Calculated properties

According to r²SCAN, VOF (Pna21) has a maximum magnetic moment on an individual atom of 1.52 μB, a μ_0M of 0.73 T and a ferromagnetic stabilization energy relative to the lowest competing magnetic order of 28 meV per magnetic atom.

According to r²SCAN, Al1 As1 Mn4 V2 (P4/mmm, No. 123) has a maximum magnetic moment on an individual atom of 3.50 μB, a μ_0M of 0.99 T and a magnitude of the spin polarisation of the Fermi-level density of states of 6 %.

According to HSE06, Co1 Ni1 O2 (R-3m, No. 166) has a maximum magnetic moment on an individual atom of 2.60 μB, a μ_0M of 0.31 T and a ferromagnetic stabilization energy relative to the lowest competing magnetic order of -83 meV per magnetic atom.

At the r2SCAN+U level, Cd3 Fe1 O5 (P1, No. 1) shows a maximum magnetic moment on an individual atom of 3.25 μB, a μ_0M of 0.38 T and a ferromagnetic stabilization energy relative to the lowest competing magnetic order of 4 meV per magnetic atom.

According to PBE, V2SiO4 (Fd-3m) has a maximum magnetic moment on an individual atom of 2.24 μB and a μ_0M of 0.96 T.

According to r²SCAN, Ag1 Cu1 F5 (P-1, No. 2) has a maximum magnetic moment on an individual atom of 1.06 μB and a ferromagnetic stabilization energy relative to the lowest competing magnetic order of -117 meV per magnetic atom.

At the r2SCAN+U level, NiMo2O6 (Pbcn) shows a maximum magnetic moment on an individual atom of 1.68 μB, a μ_0M of 0.00 T and a ferromagnetic stabilization energy relative to the lowest competing magnetic order of -13 meV per magnetic atom.

At the r²SCAN level, Ca1 O7 Rb1 (Pm, No. 6) (remark: the magnetic order is undecided) shows a maximum magnetic moment on an individual atom of 0.34 μB, a μ_0M of 0.09 T and a ferromagnetic stabilization energy relative to the lowest competing magnetic order of -3 meV per magnetic atom.

According to r²SCAN, TlFe(SO4)2 (P-3) has a maximum magnetic moment on an individual atom of 3.98 μB, a μ_0M of 0.00 T and a ferromagnetic stabilization energy relative to the lowest competing magnetic order of -8 meV per magnetic atom.

According to r2SCAN+rVV10, I1 Mn2 Sb1 (P4mm, No. 99) has a maximum magnetic moment on an individual atom of 4.20 μB, a μ_0M of 0.00 T and a ferromagnetic stabilization energy relative to the lowest competing magnetic order of -258 meV per magnetic atom.

At the r2SCAN+U level, F1 Mn1 O1 (I-42d, No. 122) shows a maximum magnetic moment on an individual atom of 3.40 μB, a μ_0M of 1.44 T and a ferromagnetic stabilization energy relative to the lowest competing magnetic order of 7 meV per magnetic atom.

According to PBE, NaLiV2Cl6 (P312) has a maximum magnetic moment on an individual atom of 2.27 μB, a μ_0M of 0.00 T and a ferromagnetic stabilization energy relative to the lowest competing magnetic order of -213 meV per magnetic atom.

At the r2SCAN+U level, Co1 O6 Pa2 (Immm, No. 71) shows a maximum magnetic moment on an individual atom of 2.71 μB, a μ_0M of 0.00 T and a ferromagnetic stabilization energy relative to the lowest competing magnetic order of -2 meV per magnetic atom.

According to r2SCAN+U, F5 Fe2 K1 O1 (P4/mmm, No. 123) has a maximum magnetic moment on an individual atom of 3.91 μB, a μ_0M of 0.00 T and a ferromagnetic stabilization energy relative to the lowest competing magnetic order of -210 meV per magnetic atom.

According to r²SCAN, Be1 Fe1 Mn1 Si1 (I-4m2, No. 119) has a maximum magnetic moment on an individual atom of 2.38 μB, a μ_0M of 0.72 T, a magnitude of the spin polarisation of the Fermi-level density of states of 62 % and a ferromagnetic stabilization energy relative to the lowest competing magnetic order of 31 meV per magnetic atom.

According to r²SCAN, Ba1 Ga2 H1 (P3m1, No. 156) has a maximum magnetic moment on an individual atom of 0.16 μB, a μ_0M of 0.00 T, a magnitude of the spin polarisation of the Fermi-level density of states of 0.0 % and a ferromagnetic stabilization energy relative to the lowest competing magnetic order of -34 meV per magnetic atom.